Calculated properties

- polar Pca2₁ HfO₂ with anion-site N at 3.12% and charge-compensating O vacancies at 1.56% of the O sites, (111) film at +2% biaxial strain, Hf32O61N2 cell, lowest unconstrained path found for polarization reversal in 32 formula units: DFT (r2SCAN) (remark: not checked against measurements) transition-state energy for polarization switching, relative to the initial polar state 33.8 meV per formula unit
- reaction Al(CH3CH(CH2)CH3)(dmap)* → Al(CH3CH(CH2)CH3)* + dmap* on Al-terminated NiAl(100), dmap: 1-dimethylamino-2-propoxide: harmonic transition-state theory on rev-vdW-DF2 (remark: this method missed its lab check on barriers; DFT didn't follow the whole path) log10 k_fwd (s⁻¹) at 200 °C 4.9, log10 k_fwd (s⁻¹) at 300 °C 6.3, log10 k_fwd (s⁻¹) at 400 °C 7.3, log10 of the reverse rate coefficient in s⁻¹ per surface site at 300 °C, for unit coverages of the reacting species 3.4
- polar orthorhombic ZrO₂ (space group 29) with cation-site Tm at 6.25% and compensating O vacancies on 1.56% of the O sublattice, fully relaxed, one Zr₃₀Tm₂O₆₃ special quasirandom structure (SQS), single-domain, x_1 along the long axis and x_3 along P, with P referenced to fluorite: r2SCAN+rVV10 (remark: not checked against measurements) piezoelectric stress constant e33 -1.47 C m⁻², piezoelectric stress constant e31 -1.23 C m⁻², piezoelectric stress constant e32 -1.76 C m⁻², piezoelectric stress constant e15 -0.17 C m⁻², piezoelectric stress constant e24 0.71 C m⁻²
- wurtzite AlN, yttrium on the aluminum site adjacent to a nitrogen vacancy (YAl–VN), charge -1, spin 1, about Cs symmetry, nucleus: Y with 4 N at 2.20 to 2.89 Å, part of the defect and with the most spin: DD-PBE0 on HSE06 geometries (remark: hardly checked against measurements for such a metal; the ground state is unsure; the orbital term is left out, and may be large; the isotropic part lacks core polarization) A_iso(⁸⁹Y) -11.1 MHz, A_dip(⁸⁹Y) (A∥ = A_iso + 2A_dip) -3.52 MHz
- F–H bond cleavage in adsorbed HF on Ir(100), leaving F* and H*: rev-vdW-DF2 F-H bond length in the transition state (breaking bond) 1.29 Å, imaginary frequency of the transition state (magnitude, rigid slab) 993 cm⁻¹, q_Bader(ads) at the TS -0.27 e, ZPE difference between transition state and initial state -0.11 eV
- V_O+2H complex in a-GaZnO (Ga:Zn = 1:5), average over sites: HSE06 (relaxed in HSE06) + transition-state theory with r2SCAN prefactors (remark: a learned potential made the glass; not checked against measurements) log10 hop frequency per second over the lowest barrier taking two H bonded to metals to H₂, charge 0, 100 °C -12.9, log10 hop frequency per second over the lowest barrier taking two H bonded to metals to H₂, charge 0, 250 °C -5.2, log10 hop frequency per second over the lowest barrier taking two H bonded to metals to H₂, charge 0, 400 °C -0.9
- β-Si₃N₄, silver on the silicon site (AgSi), charge -1, spin 1, about Cs symmetry, nucleus: Si with 4 N at 1.69 to 1.74 Å, 3.19 Å from the atom with the most spin, mean of 2 alike: hybrid DFT (HSE06) spin density integrated over the atom's Voronoi cell 0.008 electrons, s contribution to the site's PAW-sphere spin magnetisation -0.001 electrons, d-projected spin magnetization within the atom's PAW sphere 0.007 electrons
- ordered AlSb₀.₁₂₅As₀.₈₇₅ (space group F4̄3m), titanium on the aluminum site (TiAl), ordered alloy, 16e Wyckoff site, 4-fold As coordination, average bond length 2.48 Å: hybrid DFT (HSE06) (remark: this method missed its lab check on levels) photoluminescence linewidth at 300 K for recombination of a conduction-band electron with the defect in charge state +1 0.24 eV
- c-Si, substitutional gold atom adjacent to a substitutional tin atom (AuSi–SnSi), spin magnetic moments of 2 and 1 μB in charge states +1 and 0, respectively: hybrid DFT (HSE06) (remark: the spin is unsure; such energies were too low in their lab check) classical (Franck-Condon) emission energy for radiative electron capture at charge +1 0.67 eV, vertical absorption energy for exciting an electron from the defect at charge 0 to the conduction band 0.96 eV, vertical luminescence energy for valence-band hole capture, initial defect charge 0 0.18 eV, Franck-Condon photoionization energy for hole release from charge +1 0.47 eV
- Sc₂O₃ (amorphous), one Ar atom, at the minimum-energy site of one simulation cell, centre 0.81 Å from the closest atom of the guest-free glass, closest contact Ar···O = 2.64 Å: r2SCAN+rVV10 (remark: not checked against measurements; a learned potential made the glass; bonds of the glass change) binding energy of the dissolved species in the host (free gas as zero, negative if bound) 2.10 eV, zero-point vibrational energy (ZPVE) correction to the solution energy 0.04 eV
- alpha-WB (space group I4₁/amd): RPBE (remark: not checked against measurements) ballistic conductance per unit area across the (001) plane 0.562 ×10¹⁵ S/m², ballistic conductance per unit area across the (100) plane 0.768 ×10¹⁵ S/m², ballistic conductance per unit area across the (110) plane 0.739 ×10¹⁵ S/m², ballistic conductance per unit area across the (101) plane 0.764 ×10¹⁵ S/m², ballistic conductance per unit area across the (111) plane 0.738 ×10¹⁵ S/m², average Sharvin conductance per unit area over all plane orientations 0.705 ×10¹⁵ S/m²
- α-cristobalite SiO2(101) with 4.9 single silanols per nm², band of the rock of CH3 bonded to Al (mixed with the motion of the slab's own bonds; antisymmetric Al-O stretch of O bonded to two Al and C; the lower in wavenumber of 2 such; 6 modes per cell) at the reacting site after the step O-SiMe3* + [AlMe2(OiPr)]2 → O-Al2Me3(OiPr)2* + SiMe4 (earlier: SiMe3(NMe2) binds at O-H and loses NMe2 as HNMe2), 1.6 nm² cell: r2SCAN+rVV10 (remark: such values missed their lab check in r2SCAN+rVV10; the product may have lower forms; less sure, as it couples to atoms that were held) intensity-weighted band centre (harmonic) 653 cm⁻¹, harmonic wavenumber with deuterium substituted for hydrogen 539 cm⁻¹
- bare Co(0001), C atom (in CH3Al; bonded to 3 H and Al) of reacted AlMeCl2 (split into CH3Al (on Co) and 2 × Cl (on Co)), coverage 1.19 per nm²: r2SCAN ΔSCF on r2SCAN+rVV10 geometries (remark: not checked against measurements; other products may be lower; the hole is probably overscreened in this small cell) core-level C 1s binding-energy shift (relative to C bonded to 3 H and Al in gaseous AlMeCl2, after adding the adsorbate-free surface's work function) -1.87 eV, final-state (screening) part of the C 1s shift (relative to C bonded to 3 H and Al in gaseous AlMeCl2, after adding the adsorbate-free surface's work function) -2.04 eV
- zircon-type HfSiO₄, boron on the silicon site (BSi), spin magnetic moments of 1 and 0 μB in charge states 0 and -1, respectively: DD-r2SCAN (remark: such values missed their lab check) Franck–Condon energy EFC in final charge state 0, from the ground-state geometry of initial charge state -1 1.34 eV, Huang–Rhys factor on the q = 0 potential energy surface, starting from the q = -1 structure 43, effective phonon energy at charge 0, 0/-1 configuration coordinate 26 meV, Franck–Condon energy EFC in final charge state -1, from the ground-state geometry of initial charge state 0 2.05 eV, Huang–Rhys factor on the q = -1 potential energy surface, starting from the q = 0 structure 43, effective phonon energy at charge -1, 0/-1 configuration coordinate 44 meV
- amorphous In-Ga-Zn oxide (In:Ga:Zn = 1:1:2), O atom (bonded to 1 Ga and 2 Zn at 1.81 to 1.94 Å), defect-free, quenched sample 7: r2SCAN with semicore states (remark: such values missed their lab check; a learned potential made the glass) ¹⁷O quadrupolar coupling constant C_Q 4.83 MHz
- N vacancy with added H near the interface of Si₃N₄ on the polar faces of GaN, interface 2, GaN (0001̄) (N face)/amorphous Si₃N₄, d = 1.4 Å into the Si₃N₄: hybrid DFT (HSE06) (remark: one site in one model; not checked against measurements) binding energy of H relative to a free H atom (positive if bound), charge state 0 before and after binding 3.63 eV, H binding energy relative to the gas-phase atom (positive when bound, electron chemical potential at the GaN CBM) 2.63 eV
- ZrB2 (space group P6/mmm), Ga on Zr's site: PBEsol on r2SCAN geometries (remark: not checked against measurements; may not be converged with the cell's size) heat of solution of gallium (references: bulk Ga and bulk Zr) 5.16 eV
- amorphous 2:1:1 indium-gallium-zinc oxide, In atom (neighbours O at 2.12, 2.15, 2.16, 2.17, 2.32 and 2.43 Å; nearest metal Ga at 3.02 Å; 4.3 Å from the defect) at an O vacancy holding one H (charge 0; as H on metal; the missing O was bonded to 3 In and 1 Zn; nearest metals In at 2.0 Å, In at 2.1 Å, In at 2.4 Å, Zn at 2.5 Å and Zn at 3.5 Å): LAK on r2SCAN geometries (remark: not checked against measurements; a learned potential made the glass; it may ionize in a larger cell; the isotropic part lacks core polarization; this form is never the stable one in HSE06) isotropic hyperfine parameter a for In-115 102 MHz, ¹¹⁵In hyperfine interaction along the principal axis of weakest coupling 99.0 MHz, ¹¹⁵In HFCC (intermediate-magnitude principal component) 102 MHz, ¹¹⁵In hyperfine coupling tensor principal component (largest in magnitude) 104 MHz
- the aqueous cleavage of the Si-N bond of Si(OH)3-NHSi(NH2)3 (a cluster model of silicon nitride) by water, 3 further explicit waters, in pure water, associative path: ωB97M-V/SMD//B3LYP-D4 (remark: this method missed its lab check; the change with temperature is unreliable; ωB97M-V's Si-N barriers are far below those from measured etch rates) Gibbs free energy barrier at 80 °C (largest rise from the reactants or any preceding minimum) 88.7 kJ mol⁻¹, log10 of the Eyring rate constant per bond (s⁻¹) in pure water at 80 °C -0.3, Gibbs free energy barrier at 160 °C (largest rise from the reactants or any preceding minimum) 102.9 kJ mol⁻¹, log10 of the Eyring rate constant per bond (s⁻¹) in pure water at 160 °C 0.6
- tetragonal (P42/nmc) Hf0.25Zr0.75O2 with Ca on 6.25% of the cation sites and compensating vacancies on 3.12% of the O sites, stress-free, one quasi-random Zr23Hf7Ca2O62 cell: HSE06 on r2SCAN+rVV10 geometries (remark: not checked against measurements; the tetragonal cell is distorted, and is tetragonal only on average) theoretical electronic band gap (counting any defect levels) 5.6 eV
- hydroxylated HfO₂ (monoclinic) (1̄11), 2.3 terminal + 2.3 bridging OH/nm^2, reaction O-SiH2(NEt2)* + H2O → O-SiH2(OH)* + HNEt2 (co-reactant's ligand exchange; following O-H* + SiH2(NEt2)2 → O-SiH2(NEt2)* + HNEt2; the grafted Si is bonded to one O of the surface), A = 1.31 nm² per surface cell: r2SCAN+rVV10 length of the newly formed Si-O bond in the product 1.70 Å
- W(110) (clean surface), ordered monolayer of the carboxylic acid C12H22O2 (R-COOH → RCOO* + ½ H2, R = undec-10-enyl), packing density 4.72 molecules/nm², 1 per supercell: rev-vdW-DF2 (remark: this kind of calculation missed its lab check; such changes were mostly too negative; a carboxylate has bent over, and binds through its carbon too) work function difference (coated minus uncoated) -0.81 eV
- MoO₂Br₂* + H* → MoO₂Br* + HBr* on Si-terminated Mo₅Si₃(110): harmonic transition-state theory on RPBE//rev-vdW-DF2 (remark: a much lower path may exist) base-10 logarithm of the per-site forward rate constant in s⁻¹ at 200 °C and unit coverages -0.2, base-10 logarithm of the per-site forward rate constant in s⁻¹ at 300 °C and unit coverages 2.4, base-10 logarithm of the per-site forward rate constant in s⁻¹ at 400 °C and unit coverages 4.3, log10 of the reverse rate coefficient in s⁻¹ per surface site at 300 °C, for unit coverages of the reacting species 9.0
- Cu(100) (clean surface), ordered monolayer of the phosphonic acid C12H24F3O3P (R-PO(OH)2 → RPO3H* + ½ H2, R = 12,12,12-trifluorododecyl), packing density 3.16 molecules/nm², 1 per supercell: optB88-vdW on rev-vdW-DF2 geometries (remark: this kind of calculation missed its lab check; such changes were mostly too negative; noisy by about 0.05 eV) work function difference (coated minus uncoated) -0.51 eV
- reaction HCl* → Cl* + H* on Si-terminated Mo₃Si(110) precovered with 8.9 C per nm², in-plane cell area 1.35 nm²: RPBE//rev-vdW-DF2 (remark: the surface itself rearranges; may include a further rebuilding of the surface; any barrier to entering the layer is left out) apparent activation barrier, referenced to the gas-phase reactant 0.48 eV
- 4H-SiC(0001̄) with one H on each top C atom, after adsorbing 12.2 H per nm², removal of one surface atom as SiH4(g), surface area of 0.98 nm² per cell: HSE06//r2SCAN+rVV10 (remark: not checked against measurements; a rebuilt layer, which a real surface needn't reach; an upper bound; on the hexagonally stacked one of this polytype's two terraces) ΔE_rem (minimum over sites found, any ligands supplied by the surface) 3.69 eV
- decomposition of Ir(CO)* to Ir* + CO* on Al/Ir-terminated IrAl(110) pre-dosed with 6.8 Al(CH₃) per nm², in-plane cell area 1.02 nm²: RPBE//rev-vdW-DF2 (remark: the layer rearranges into a higher form than its reference, and a lower one may exist; the barrier may be too high, as the path starts above the reactants' lowest state) reverse activation barrier from the separately adsorbed products 1.11 eV
- monoclinic ZrO₂, germanium on the zirconium site adjacent to magnesium on the zirconium site (GeZr–MgZr), ground-state structure at each charge state q: DFT (r2SCAN) (remark: the pair may not be bound; not checked against measurements) minimum principal component of the elastic dipole tensor, charge state -4, Fermi level at the valence band maximum (positive for expansion) 6.0 eV, intermediate principal double-force moment of the defect (elastic dipole, positive = expansive), charge -4, Fermi level at the top of the valence band 10.2 eV, largest principal value of the elastic dipole tensor in charge state -4 with the Fermi level at the VBM (positive for lattice expansion) 28.5 eV
- PtAl2 (space group Fm-3m), free-standing 0.63 nm thick (110) film, 3 atomic layers, 300 K, current along [001]: DFT (r2SCAN) (remark: not checked against measurements) ballistic conductance per width G/W at -0.2 eV relative to the Fermi level 5.29 G₀/nm, ballistic conductance per width G/W at -0.1 eV relative to the Fermi level 6.68 G₀/nm, ballistic conductance per width G/W at +0.1 eV relative to the Fermi level 6.52 G₀/nm, ballistic conductance per width G/W at +0.2 eV relative to the Fermi level 5.55 G₀/nm
- TiSi₂ (space group Cmcm), bound P–vacancy pair, with the vacancy on the Ti site,, P in 8-fold Si coordination: DFT (r2SCAN) P vibrational energy ħω (lowest of three modes, frozen host lattice) 28 meV, intermediate ħω of the three localized P modes in a rigid host lattice 28 meV, highest P vibrational frequency ħω in the rigid-lattice approximation 43 meV
- In-Zn-O in the amorphous phase (In:Zn at. ratio 1:2), Zn atom (with a share of the trapped electrons; neighbours O at 1.98, 2.00 and 2.01 Å; nearest metal In at 2.58 Å; 1.82 Å from the defect) at an O vacancy (charge 0; the missing O was bonded to 2 In and 2 Zn; nearest metals In at 1.8 Å, Zn at 1.8 Å, Zn at 2.5 Å, In at 2.7 Å and Zn at 3.1 Å): HSE06 on r2SCAN geometries (remark: such values missed their lab check; a learned potential made the glass) ⁶⁷Zn quadrupolar coupling constant C_Q -12.1 MHz, EFG tensor asymmetry 0.84
- hydroxylated bixbyite In₂O₃(111) surface with 3.4 bridging OH groups per nm², reacted HCl (split into Cl (on In) and H (on O)), coverage 0.56 × 10¹⁴ cm⁻²: r2SCAN on r2SCAN+rVV10 geometries (remark: other products may be lower) vacuum level (VL) shift due to the adsorbate, referenced to the adsorbate-free surface 0.25 eV